Simulation summary

Compound & Theory & Remark & Result \\
\hline
amorphous HfO2/crystalline W3Ag interface, with 7 O/nm² at the interface & r²SCAN & a learned potential made the glass & Φ_m,vac (separated metal slab) 5.534 eV; unrelaxed interfacial separation energy per unit area 2.633 J/m^2 \\
largely disordered CdRh on amorphous HfO2 with 7 O/nm² between them & r²SCAN & a learned potential made the glass & Φ_m,vac (separated metal slab) 5.281 eV \\
amorphous HfO2/largely disordered CaRe interface, with 7 O/nm² at the interface & r²SCAN & a learned potential made the glass & Φ_m,vac (separated metal slab) 2.929 eV \\
MoTi on amorphous ZrO2 & r²SCAN & a learned potential made the glass & Φ_m,vac (separated metal slab) 3.792 eV; unrelaxed interfacial separation energy per unit area 3.738 J/m^2 \\